According to SevenNet-l3i5 (machine-learned potential), NiPtH6 in R-3 has a C44 of 29.75 GPa, a VRH Poisson's ratio of 0.371, a speed of sound (longitudinal, polycrystalline) of 3.365 km s⁻¹, a transverse elastic wave velocity in the polycrystal of 1.522 km s⁻¹ and a θD from the mean sound velocity of 254.9 K.
According to rVV10, Ti2SSeTe2 in #156 has a formation energy of -0.97 eV per atom.